First-principles data

Within DFT-r2SCAN, Fe₅CoRh₂ (P4₂/mmc) is found to have a density of states within about 0.4 eV of the Fermi level of 0.422 states/eV per atom, a spin polarisation near the Fermi level of -44.52 % and a largest spin moment on one atom of 3.119 μB. Nb4CoPtAl6 (P-3m1) (-1.6% biaxial strain in the (0001) plane) was studied in DFT-r2SCAN, where its density of states within about 0.4 eV of the Fermi level equals 0.546 states/eV per atom, its energy relative to the unstrained cell equals 8.402 meV/atom and its mean in-plane stress, positive in tension equals -5.597 GPa. HfW₃O₈ (C222) was studied in LAK, where its density of states within about 0.4 eV of the Fermi level equals 0.301 states/eV per atom. La4Zn4InSn3 (Pm) was studied in N12, where its density of states within about 0.4 eV of the Fermi level equals 0.660 states/eV per atom. MoCoB₂ (Pnma) was studied in DFT-r2SCAN, where its density of states within about 0.4 eV of the Fermi level equals 0.494 states/eV per atom. Ag9Cu3Sn4 (Pm) (-4.5% biaxial strain in the (010) plane) was studied in DFT-PBEsol, where its density of states within about 0.4 eV of the Fermi level equals 0.267 states/eV per atom and its mean in-plane stress, positive in tension equals -7.862 GPa. Sc₃Ti₅N₈ (R3̄m) was studied in DFT-PBEsol, where its density of states within about 0.4 eV of the Fermi level equals 0.346 states/eV per atom. Within DFT-PBEsol, Pd₅Ni₄ (Immm) (ferromagnetic (100) planes stacked antiferromagnetically) is found to have a density of states within about 0.4 eV of the Fermi level of 1.816 states/eV per atom, a largest spin moment on one atom of 0.615 μB and an energy relative to the ferromagnetic start of 59.92 meV per Ni atom. Within OFR2, NaLiAgF₆ (P3̄1c) (remark: doubtful: the average over energy may be far from the value at the Fermi level itself, and can even change the other way) is found to have a density of states within about 0.4 eV of the Fermi level of 0.611 states/eV per atom. SrCu4Sn2 (I4/mcm) was studied in MS1, where its density of states within about 0.4 eV of the Fermi level equals 0.282 states/eV per atom. Sc₄Co₂PdZn (R3̄m) (spin polarization neglected) was studied in vdW-DF2, where its density of states within about 0.4 eV of the Fermi level equals 0.706 states/eV per atom. Within DFT-r2SCAN, W2Mo2NbCrC6 (Cm) (-1.2% biaxial strain in the (001) plane) is found to have a density of states within about 0.4 eV of the Fermi level of 0.332 states/eV per atom, an energy relative to the unstrained cell of 7.081 meV/atom and a mean in-plane stress, positive in tension of -9.401 GPa. Within DFT-PBEsol, Fe₃Cu (P6₃/mmc) is found to have a density of states within about 0.4 eV of the Fermi level of 1.126 states/eV per atom, a spin polarisation near the Fermi level of 10.11 %, a largest spin moment on one atom of 1.680 μB, a magnetocrystalline anisotropy (positive for an easy axis) of -0.046 meV/atom, a magnetocrystalline anisotropy per volume (positive for an easy axis) of -0.693 MJ/m³ and an orbital moment of the most magnetic element of 0.037 μB. Within BEEF-vdW, LaYIr₂Zn (Pmmn) (at a pressure of 4.5 GPa) is found to have a density of states within about 0.4 eV of the Fermi level of 0.578 states/eV per atom. MoZrSeTe₃ (P3m1) (shear strain of +1.5% between the [112̄0] and [0001] directions) was studied in rVV10, where its density of states within about 0.4 eV of the Fermi level equals 0.375 states/eV per atom, its energy relative to the unstrained cell equals 0.145 meV/atom and its shear stress equals 0.107 GPa. Nb₈CuNi₃Al₁₂ (R3̄m) was studied in DFT-r2SCAN, where its density of states within about 0.4 eV of the Fermi level equals 0.514 states/eV per atom.